DFT results

According to GGA-PBEsol, orthorhombic dicalcium silicide has a volume of 26.6 Å³ per atom.